Computed values

Crystal & Space group & Case & measured & Method & Remark & Surface energy [J/m²] \\
\hline
AsSbSnZn (11$\bar{2}$0) surface & #160 & 10.6 Å thin film & - & rev-vdW-DF2 & doubtful: it includes the strain energy of another functional's geometry & 0.57 \\
LiAsSe2 & C2/m & (110) surface, 16.2 Å film & - & DFT (r2SCAN) & doubtful: the cells may differ in a second way, such as a distortion that only some of them made, so their differences needn't come from the stated change & 0.11 \\
HfO$_4$Ti (100) surface & #119 & 3.9 Å thin film & - & DFT (PBE) & doubtful: it includes the strain energy of another functional's geometry & 0.62 \\
CsCl-type AuCs (110) surface & - & 15.5 Å thin film & - & PET-OMAD-S (machine-learned potential) & - & 0.17 \\
AuSn$_2$ (111) surface & #225 & 15.4 Å thin film & - & DFT (PBEsol) & - & 0.50 \\
chalcopyrite CdGeP$_2$ (110) surface & - & 4.0 Å thin film & - & DFT (PBE) & doubtful: it includes the strain energy of another functional's geometry & 0.47 \\
Ga$_2$Ge$_2$O$_7$ (001) surface & #15 & 13.9 Å thin film & - & SCAN & doubtful: it includes the strain energy of another functional's geometry & 1.08 \\
Li$_3$Sb (11$\bar{2}$0) surface & #194 & 11.4 Å thin film & - & PET-OMat-S (machine-learned potential) & - & 0.53 \\
Ag$_3$Au (0001) surface & #194 & 4.8 Å thin film & - & PW91 & doubtful: it includes the strain energy of another functional's geometry & 0.87 \\
GaSb (110) surface & - & 13.2 Å thin film & - & rev-vdW-DF2 & doubtful: it includes the strain energy of another functional's geometry & 0.56 \\
rutile O$_2$Ti (110) surface & - & 9.7 Å thin film & O2Ti (rutile, P42/mnm): mean surface energy = 2.2 J/m² (calorimetry) & PBE+U & doubtful: it includes the strain energy of another functional's geometry & 0.95 \\
CHf$_2$N (010) surface & #12 & 6.5 Å thin film & - & DFT (PBE) & - & 3.16 \\
AsGa (110) surface & - & 10.0 Å thin film & surface energy = 0.86 J/m² (zinc-blende, (110) face) & DFT (r2SCAN) & doubtful: it includes the strain energy of another functional's geometry & 0.72 \\
NiW$_3$ (111) surface & #221 & 4.5 Å thin film & - & EAM (force field) & - & 2.05 \\
O$_4$TiZr (100) surface & #12 & 15.2 Å thin film & - & revPBE & doubtful: it includes the strain energy of another functional's geometry & 0.93 \\
AuInSb$_2$ (11$\bar{2}$0) surface & #156 & 6.4 Å thin film & - & DFT (PBEsol) & - & 0.27 \\
w-BN (11$\bar{2}$0) surface & - & 7.7 Å thin film & - & DFT (PBEsol) & doubtful: it includes the strain energy of another functional's geometry & 2.50 \\
Al$_2$NiRu (110) surface & #123 & 8.4 Å thin film & - & DFT (PBE) & doubtful: it includes the strain energy of another functional's geometry & 1.91 \\
TaMo3N4 & P-3m1 & (10-10) surface, 9.9 Å film & - & PET-OMAD-S (machine-learned potential) & - & 1.90 \\
BeO$_2$Zn (110) surface & #122 & 6.0 Å thin film & - & DFT (LDA) & doubtful: it includes the strain energy of another functional's geometry & 1.75 \\
Co$_2$Si$_2$TiV (100) surface & #31 & 5.4 Å thin film & - & DFT (PBE) & - & 2.70 \\
wilkmanite (Ni$_3$Se$_4$) & #12 & (001) facet, 10.5 Å thin film & - & DFT (r2SCAN) & - & 0.92 \\
Ag$_2$GeS$_3$ (100) surface & #36 & 17.5 Å thin film & - & SevenNet-l3i5 (machine-learned potential) & - & 0.09 \\
B3 AlP (110) surface & - & 9.7 Å thin film & - & PET-OMAD-S+D3(BJ) (machine-learned potential) & - & 1.31 \\
C$_3$NbTaTi (110) surface & #107 & 6.7 Å thin film & - & r²SCAN+rVV10 & doubtful: it includes the strain energy of another functional's geometry & 1.88 \\
Al$_2$CoNi (110) surface & #25 & 6.5 Å thin film & - & PET-OMat-S (machine-learned potential) & - & 1.30 \\
PdNiGe & P4/nmm & (001) surface, 18.6 Å film & - & PET-MAD-S 1.6 (machine-learned potential) & - & 1.17 \\
β-N$_4$Si$_3$ (0001) surface & - & 7.3 Å thin film & N4Si3 (phase not stated): mean surface energy = 1.8 J/m² (clean powder) & DFT (PBE) & - & 2.68 \\
NbC & F-43m & (110) surface, 5.1 Å film & NbC (Fm-3m): mean surface energy = 2.35 J/m² & DFT (PBE) & doubtful: it includes the strain energy of another functional's geometry & 1.95 \\
AgTa (001) surface & #129 & 6.0 Å thin film & - & DFT (PBEsol) & - & 4.29 \\
A-type Lu$_2$O$_3$ (0001) surface & #164 & 17.3 Å thin film & - & DFT (r2SCAN) & doubtful: it includes the strain energy of another functional's geometry & 1.00 \\
ScAlPAs & Pmn21 & (100) surface, 8.2 Å film & - & DFT (PBE) & doubtful: the cells may differ in a second way, such as a distortion that only some of them made, so their differences needn't come from the stated change & 0.43 \\